Computed values

- hexagonal VMoN2 (space group P-6m2, #187): r2SCAN cell volume per atom 9 Å^3/atom